Task: estimate the DFT (r2SCAN) result for the (012) surface of triclinic LiLu(NO3)4 (space group P1).
Answer: surface energy σ 0.1 J m-2

Task: estimate the DFT (r2SCAN) result for the (100) surface of monoclinic NaSbO3 (space group C2/c) (remark: may be polar).
Answer: surface energy σ 2.0 J m-2

Q: What does DFT (r2SCAN) give for the (211) surface of MnGe (space group P4/mmm)?
A: The surface energy σ is 0.8 J m-2.

Q: What does r²SCAN+rVV10 give for the (100) surface of monoclinic Mg2(CH2O2N)(BO3) (space group C2)?
A: The surface energy σ is 0.6 J m-2.

Q: What does DFT (r2SCAN) give for the (121) surface of tetragonal Ho2In3 (space group P4/m)?
A: The surface energy σ is 0.9 J m-2.

Q: What does r²SCAN+D4 give for the (010) surface of orthorhombic TeO2 (space group Pbcn)?
A: The surface energy σ is 0.1 J m-2.

Task: estimate the DFT (r2SCAN) result for the (211) surface of cubic Tl2Ni2O7 (space group Fd-3m) (nonmagnetic calculation).
Answer: surface energy σ 1.3 J m-2

Task: estimate the DFT (r2SCAN) result for the (10-13) surface of trigonal La2MoO6 (space group P-3c1) (remark: perhaps lowered by a distortion).
Answer: surface energy σ 0.7 J m-2

Task: estimate the DFT (r2SCAN) result for the (210) surface of cubic VMn3Co8Si4 (space group Pm-3m).
Answer: surface energy σ 2.7 J m-2

Q: What does DFT (r2SCAN) give for the (110) surface of tetragonal Ag2HgZnF4 (space group I-42m)?
A: The surface energy σ is 0.1 J m-2.

Task: estimate the DFT (r2SCAN) result for the (110) surface of monoclinic CsNa3S10 (space group P21/c).
Answer: surface energy σ 0.2 J m-2

Q: What does DFT (r2SCAN) give for the (31-1) surface of monoclinic V2Mo2C3 (space group C2/m)?
A: The surface energy σ is 1.8 J m-2.